GaN, lithium dopant on a gallium site adjacent to an oxygen dopant on a nitrogen site, charge 0, spin 1/2, about Cs symmetry, nucleus: Ga with 4 N at 1.93 to 1.95 Å, 1.94 Å from the atom with the most spin; HSE06 (remark: the isotropic part lacks core polarization); Fermi contact term for ⁶⁹Ga: -99.0 MHz; dipolar hyperfine coupling T(⁶⁹Ga) (A∥ = A_iso + 2T): -1.00 MHz